Simulation summary

B2 C1 Pt2 Y1 (I4/mmm) was studied in hybrid DFT (HSE06), where its formation energy equals -0.7 eV atom⁻¹.
La2Sc4As2S (Cm) was studied in AM05 (remark: doubtful: it includes the strain energy of another functional's geometry), where its Sc6As2S–La6As2S mixing energy (C2/m endmembers as reference) equals 76.45 meV atom⁻¹.
A sheet of Nb3VTe8 was studied in hybrid DFT (HSE06) (remark: not the ground state), where its maximum atom-resolved spin moment equals 2.372 μ_B.
Within OFR2, the point defect In(Al) in Al2 Rh1 Zr1 (P4/mmm) (1 in 16) (remark: doubtful: it includes the strain energy of another functional's geometry) is found to have a substitution energy of 1.0 eV.